With r²SCAN on HSE06 geometries, we obtain for a magnesium dopant on a silicon site complexed with a beryllium dopant on a silicon site in 4H-silicon carbide in P6₃mc (4H polytype, charge -1, spin 1/2, on the hexagonal site of Si and the hexagonal site of Si, about C1 symmetry, nucleus: Be with 3 C at 1.78 to 1.82 Å, part of the defect, 3.61 Å from the atom with the most spin) (remark: may be spin-contaminated) an A_iso(⁹Be) of 0.03 MHz, a ⁹Be anisotropic hyperfine parameter b (A∥ = a + 2b) of 0.55 MHz, a ⁹Be quadrupole coupling constant of 1.35 MHz and a spin-up minus spin-down electron count in the atom's Voronoi cell of -0.016 electrons.
Calculations on a beryllium dopant on a boron site in hexagonal boron nitride (at the measured lattice, charge 0, spin 1/2, about C2v symmetry, nucleus: Be with 3 N at 1.54 to 1.58 Å, part of the defect, 1.58 Å from the atom with the most spin) with hybrid DFT (HSE06) yield an A_iso(⁹Be) of 3.96 MHz, a ⁹Be anisotropic hyperfine parameter b (A∥ = a + 2b) of -0.87 MHz, a ⁹Be quadrupole coupling constant of 2.41 MHz, an asymmetry of the EFG tensor of 0.26, a spin-up minus spin-down electron count in the atom's Voronoi cell of -0.009 electrons and a s-orbital spin population in the atom's PAW sphere of -0.003 electrons.
Calculations on a sulfur dopant on an oxygen site complexed with a beryllium dopant on a gallium site in β-gallium oxide (charge 0, spin 1/2, on the Ga site with 4 O at a mean 1.84 Å and the O site with 3 Ga at a mean 1.91 Å, about Cs symmetry, nucleus: Be with 3 O at 1.61 to 1.62 Å and 1 S at 2.17 Å, part of the defect, 2.17 Å from the atom with the most spin) with r²SCAN on HSE06 geometries (remark: this charge is never the stable one) yield an A_iso(⁹Be) of 2.26 MHz, a ⁹Be anisotropic hyperfine parameter b (A∥ = a + 2b) of -0.53 MHz, a ⁹Be quadrupole coupling constant of 1.32 MHz and a spin-up minus spin-down electron count in the atom's Voronoi cell of 0.003 electrons.